{"compound": "monoclinic ZrO2", "space_group": "P21/c", "system": "Nb on Zr's site next to Sr on Zr's site, charge 0, spin 1/2, about C1 symmetry, nucleus: Zr with 7 O at 2.03 to 2.25 Å, 3.12 Å from the atom with the most spin", "method": "DD-PBE0 on HSE06 geometries", "remark": "this charge is never the stable one", "⁹¹Zr nuclear quadrupole coupling constant (NQCC) [MHz]": -24.4, "Voronoi spin population of the atom [electrons]": -0.004}